Simulation summary

Compound & Space group & System & Method & Remark & Result \\
\hline
galaxite (MnAl$_{2}$O$_{4}$) & - & - & rigid-ion Morse (force field) & - & atomic volume 10 Å³ per atom \\
ordered Cd$_{0.5}$Mg$_{0.5}$Se & P3m1, no. 156 & - & optB88-vdW & doubtful: it includes the strain energy of another functional's geometry & ΔH$_{f}$ -1.0 eV/atom \\
AuSbS$_{2}$ & C2/m, no. 12 & - & PBE+D3 & - & atomic volume 21 Å³ per atom \\
Fe$_{2}$PdNi & P3m1, no. 156 & at 15 GPa & DFT (PBEsol) & doubtful: a reported test of magnetic order or of stability may not show what is said of it & highest spin magnetic moment among all atomic sites 0.662 μ_B \\
BTiN$_{2}$Cl & I$\bar{4}$m2, no. 119 & on the lattice of BZrN2Cl & DFT (PBEsol) & without LO-TO splitting & highest phonon wavenumber at q = 0 (without LO–TO splitting) 1465 cm^-1 \\
Sn$_{3}$Al & P4/mmm, no. 123 & - & DFT (PBEsol) & doubtful: the cell's symmetry or starting geometry may have kept it from a lower structure & D(E) averaged from about 0.2 eV below to about 0.2 eV above E$_{F}$ 0.531 states/eV per atom; average Fermi velocity 10.54 10⁵ m/s \\
Ga6PAs5 & Cm & -2.25% biaxial strain in the (001) plane, other dimensions held & DFT (PBE) & - & hole effective mass (harmonic mean over directions) 0.101 m_0; energy difference ΔE with respect to the unstrained lattice 13.21 meV atom⁻¹; mean in-plane normal stress in the tension-positive convention -4.103 GPa \\
TiPtS$_{2}$Se$_{2}$ & P2/m, no. 10 & - & PBE+D3(BJ) & doubtful: the gap is so narrow that the bands may be crossed or inverted & computed bandgap energy 0.1 eV \\